amorphous InGaZnO4 (cooled at 3 K/ps), Zn atom (neighbours O at 1.91, 1.96 and 2.11 Å; H at 1.56 Å; nearest metal Ga at 2.88 Å; 1.56 Å from the defect) at an O vacancy holding one H (charge -1; as H on metal; the missing O was bonded to 1 In, 1 Ga and 1 Zn; nearest metals Ga at 1.6 Å, In at 1.9 Å, Zn at 1.9 Å, Ga at 3.2 Å and In at 3.5 Å) / LAK ΔSCF on r²SCAN geometries (remark: not checked against measurements; a learned potential made the glass; metals trap two of the electrons, and in HSE06 such forms are almost never as stable as charge +1; includes a lasting rearrangement of the glass; without the cell's charged background, about 0.2 eV higher per unit of positive charge) / Zn 2p core-level binding energy shift relative to the Zn average in the defect-free film: -0.10 eV
gallium zinc oxide (amorphous, 1 Ga per 2 Zn), Zn atom (with a share of the trapped electrons; neighbours O at 2.02, 2.03 and 2.16 Å; nearest metal Zn at 2.34 Å; 2.7 Å from the defect) at interstitial H (charge -1; as a hydroxyl; nearest metals Zn at 2.4 Å, Zn at 2.4 Å, Zn at 2.4 Å, Zn at 2.7 Å and Ga at 2.9 Å) / HSE06 ΔSCF on r²SCAN geometries (remark: not checked against measurements; a learned potential made the glass; it may ionize in a larger cell; metals trap two of the electrons, and in HSE06 such forms are almost never as stable as charge +1; includes a lasting rearrangement of the glass; without the cell's charged background, about 0.2 eV higher per unit of positive charge) / Zn 2p core-level binding energy shift relative to the Zn average in the defect-free film: -0.46 eV
non-crystalline In–Ga–Zn oxide with [In]:[Ga]:[Zn] = 1:3:6, Zn atom (with a share of the trapped electrons; neighbours O at 1.99, 2.05 and 2.05 Å; nearest metal Zn at 2.51 Å; 4.37 Å from the defect) at interstitial H (charge -1; as a hydroxyl; nearest metals Zn at 2.5 Å, Ga at 2.5 Å, Zn at 2.5 Å, Ga at 2.7 Å and Zn at 3.0 Å) / LAK ΔSCF on r²SCAN geometries (remark: not checked against measurements; a learned potential made the glass; metals trap two of the electrons, and in HSE06 such forms are almost never as stable as charge +1; includes a lasting rearrangement of the glass; without the cell's charged background, about 0.2 eV higher per unit of positive charge) / Zn 2p core-level binding energy shift relative to the Zn average in the defect-free film: -0.02 eV
indium zinc oxide (amorphous, 2 In per 1 Zn), Zn atom (neighbours O at 1.92, 1.95 and 1.97 Å; H at 1.81 Å; nearest metal Zn at 3.06 Å; 1.81 Å from the defect) at interstitial H (charge -1; as H on metal; nearest metals Zn at 1.8 Å, In at 1.9 Å, Zn at 2.3 Å, Zn at 2.9 Å and In at 3.5 Å) / r²SCAN ΔSCF (remark: not checked against measurements; a learned potential made the glass; usually not the lowest form at this charge; without the cell's charged background, about 0.2 eV higher per unit of positive charge) / Zn 2p core-level binding energy shift relative to the Zn average in the defect-free film: 0.35 eV
gallium zinc oxide (amorphous, 5 Ga per 1 Zn), Zn atom (neighbours O at 1.99, 2.01, 2.04, 2.06 and 2.36 Å; nearest metal Ga at 2.97 Å; 3.09 Å from the defect) at interstitial H (charge +1; as a hydroxyl; nearest metals Ga at 2.4 Å, Ga at 2.4 Å, Ga at 2.5 Å, Ga at 2.9 Å and Zn at 3.1 Å) / LAK ΔSCF on r²SCAN geometries (remark: not checked against measurements; a learned potential made the glass; without the cell's charged background, about 0.2 eV higher per unit of positive charge) / Zn 2p core-level binding energy shift relative to the Zn average in the defect-free film: 0.23 eV
amorphous In-Zn oxide (In:Zn = 1:1), Zn atom (neighbours O at 1.93, 1.97 and 2.00 Å; H at 1.68 Å; nearest metal Zn at 2.77 Å; 1.68 Å from the defect) at an O vacancy holding one H (charge +1; as H on metal; the missing O was bonded to 1 In and 2 Zn; nearest metals Zn at 1.7 Å, Zn at 1.9 Å, In at 2.2 Å, Zn at 3.3 Å and Zn at 3.5 Å) / LAK ΔSCF on r²SCAN geometries (remark: not checked against measurements; a learned potential made the glass; without the cell's charged background, about 0.2 eV higher per unit of positive charge) / Zn 2p core-level binding energy shift relative to the Zn average in the defect-free film: 0.99 eV
amorphous Ga-Zn oxide (Ga:Zn = 1:5), Zn atom (with a share of the trapped electrons; neighbours O at 2.05, 2.06 and 2.14 Å; nearest metal Zn at 2.42 Å; 3.67 Å from the defect) at interstitial H (charge -1; as a hydroxyl; nearest metals Zn at 2.3 Å, Zn at 2.3 Å, Zn at 2.4 Å, Zn at 2.6 Å and Zn at 2.9 Å) / r²SCAN ΔSCF (remark: not checked against measurements; a learned potential made the glass; it may ionize in a larger cell; metals trap two of the electrons, and in HSE06 such forms are almost never as stable as charge +1; includes a lasting rearrangement of the glass; without the cell's charged background, about 0.2 eV higher per unit of positive charge) / Zn 2p core-level binding energy shift relative to the Zn average in the defect-free film: -0.35 eV
indium zinc oxide (amorphous, 1 In per 2 Zn), Zn atom (neighbours O at 1.96, 1.97, 2.02 and 2.37 Å; H at 1.64 Å; nearest metal In at 2.97 Å; 1.64 Å from the defect) at interstitial H (charge -1; as H on metal; nearest metals Zn at 1.6 Å, In at 1.8 Å, Zn at 2.3 Å, Zn at 3.3 Å and In at 3.4 Å) / LAK ΔSCF on r²SCAN geometries (remark: not checked against measurements; a learned potential made the glass; usually not the lowest form at this charge; without the cell's charged background, about 0.2 eV higher per unit of positive charge) / Zn 2p core-level binding energy shift relative to the Zn average in the defect-free film: -0.05 eV